HSE06 predicts that Sr5Ag (P4/mmm) (-1% biaxial strain in the (100) plane) has a calculated band gap of 0.0 eV.

PET-OMat-S (machine-learned potential) gives Al₃GaN₄ (#221) an average volume per atom of 9 A^3/atom.

PBEsol predicts that Zr₄PtIn₂Ga (#107) has an average volume per atom of 20 A^3/atom.

EAM (force field) predicts that Ni₈Al (#139) has a stiffness matrix element C44 of 100.6 GPa, a Poisson's ratio from the Hill-averaged bulk and shear moduli of 0.305, a polycrystalline longitudinal sound velocity of 5.557 km/s, a v_t (polycrystal) of 2.946 km/s and a Debye temperature (elastic) of 436.1 K.